GaSb in F-43m, no. 216, stretched equally in all directions within (110), thickness unconstrained; HSE06 on r2SCAN geometries (remark: on a coarse k-mesh that may miss the band edges); band gap (at r2SCAN's highest stress): 0.00 eV
ZrO2 in P21/c, no. 14, baddeleyite cell with a < b < c and β = 99°, tensile strain along [100] under uniaxial-stress conditions; DFT (r2SCAN) (remark: on a coarse k-mesh that may miss the band edges); band gap (at r2SCAN's highest stress): 3.44 eV